First-principles data

optB88-vdW//r2SCAN+rVV10 predicts that the reaction Zr(NMe2)4 → C8H23N4Zr* + H* (by C-H scission; Zr(NMe2)4 = tetrakis(dimethylamido)zirconium) at a full inhibitor layer of aniline (bound by aniline → C6H6N* + ½ H2; 2.7 per nm²) on clean W(110) (surface cell area 1.48 nm²) (remark: not checked against measurements; a product has no bond to the surface, and might desorb) has a reaction energy (from the separated reactants to the adsorbed products) of -0.42 eV.
r2SCAN+rVV10 predicts that the reaction [C2H5S2]* + Ru(tmm)(CO)3 → [C2H5S2]Ru(tmm)(CO)2* + CO (Ru(tmm)(CO)3 = tricarbonyl(trimethylenemethane)ruthenium) at a full inhibitor layer of 1,2-ethanedithiol (bound by ethanedithiol → C2H5S2* + ½ H2; 3.2 per nm²) on clean Ru(0001) (surface cell area 1.57 nm²) (remark: not checked against measurements; a spectator ligand has slipped on or left its metal) has a reaction energy (from the separated reactants to the adsorbed products) of -0.90 eV.
r2SCAN+rVV10 predicts that the reaction Hf(MeCp)2Me(OMe) → Hf(MeCp)2(OMe)* + Me* (Hf(MeCp)2Me(OMe) = methoxo(methyl)bis(methylcyclopentadienyl)hafnium) on amorphous HfO₂ with 6.7 × 10¹⁴ F atoms/cm² (surface cell area 1.19 nm²) (remark: not checked against measurements; one patch of a glass that a learned potential made; the slab has a lower form) has a reaction energy (from the separated reactants to the adsorbed products, with the surface annealed) of -1.48 eV.
optB88-vdW//r2SCAN+rVV10 predicts that the reaction Ru(chd)(CO)2* + H2 → RuH(CO)2(chd·H)* (and then RuC8H10O2 leaves to the gas) on TiN(111), with a full layer of O in the places of the next N, and H on one O in three, carrying the product of Ru(chd)(CO)3 → Ru(chd)(CO)2* + CO (surface cell area 0.93 nm²) (remark: not checked against measurements) has a reaction energy (from the separated reactants to the adsorbed products) of -0.35 eV, a reaction energy (from the separated reactants to the separated products) of 0.69 eV and a desorption energy of the gaseous product of 1.05 eV.
rev-vdW-DF2//r2SCAN+rVV10 gives the reaction Ru(EtCp)2 → C14H17Ru* + H* (by C-H scission; Ru(EtCp)2 = bis(ethylcyclopentadienyl)ruthenium) at a full inhibitor layer of butyltrihydroxysilane (bound by Si(nBu)(OH)3 → SiC4H11O3* + ½ H2; 5.4 per nm²), less one molecule per cell, on bare Cu(111) (1.48 nm² cell) (remark: not checked against measurements; the inhibitors move aside, over an unknown barrier; the reference layer relaxed to a lower form) a reaction energy (from the separated reactants to the adsorbed products) of 2.51 eV.
rev-vdW-DF2//r2SCAN+rVV10 predicts that the reaction Ru(PhEt)(Et-chd) → Ru(PhEt)* + Et-chd (with further changes of bonds; Ru(PhEt)(Et-chd) = (1-ethyl-1,4-cyclohexadiene)(ethylbenzene)ruthenium) on α-cristobalite SiO₂(101) surface with a single-silanol density of 4.9 nm⁻² (surface cell area 1.63 nm²) (remark: not checked against measurements; other bonds change too) has a reaction energy (from the separated reactants to the adsorbed products) of 0.58 eV, a reaction energy (from the separated reactants to the separated products) of 0.81 eV and a desorption energy of the gaseous product of 0.23 eV.
optB88-vdW//r2SCAN+rVV10 gives the reaction O-H* + Hf(MeCp)2Me2 → O-Hf(MeCp)2Me* + CH4 (Hf(MeCp)2Me2 = dimethylbis(methylcyclopentadienyl)hafnium) on amorphous MoO3 with 4.1 OH per nm² (a model of molybdenum's native oxide) (1.46 nm² cell) (remark: not checked against measurements; one patch of a glass that a learned potential made) a reaction energy (from the separated reactants to the separated products) of -3.15 eV.
r2SCAN+rVV10 gives the reaction O-H* + SiMe2(NMe2)2 → O-SiMe2(NMe2)* + HNMe2 (SiMe2(NMe2)2 = bis(dimethylamino)dimethylsilane) on wurtzite CoO(0001) with 5.7 bridging OH per nm² (a model of native cobalt oxide) (surface cell area 1.40 nm²) (remark: not checked against measurements) a reaction energy (from the separated reactants to the adsorbed products) of -1.68 eV, a reaction energy (from the separated reactants to the separated products) of -1.21 eV and a desorption energy of the gaseous product of 0.47 eV.
ωB97M-V//r2SCAN+rVV10 gives the reaction N-H* + Y(MeCp)3 → N-Y(MeCp)2* + MeCpH (Y(MeCp)3 = tris(methylcyclopentadienyl)yttrium) on amorphous Si₃N₄, surface groups: 4.3 NH₂/nm² + 4.3 NH/nm² (surface cell area 1.16 nm²) (remark: not checked against measurements; its edge-sharing tetrahedra may be unusually reactive; one patch of a glass that a learned potential made; the reference surface relaxed to a lower form; the slab has a lower form) a reaction energy (from the separated reactants to the adsorbed products) of -0.91 eV, a reaction energy (from the separated reactants to the separated products) of -0.02 eV, a reaction energy (from the separated reactants to the separated products, with the surface annealed) of -0.15 eV and a desorption energy of the gaseous product of 0.89 eV.